Calculations on the Co_Zr defect in AlB2-type zirconium diboride in P6/mmm, No. 191 (1 of 8 replaced) with HSE03 yield a near-Fermi-level density of states (DOS, window half-width ≈ 0.4 eV) of 0.138 states/eV per atom, a spin polarization near EF of -16.28 %, a cell spin magnetic moment of 2.925 μ_B and a maximum site-projected spin moment of 2.348 μ_B.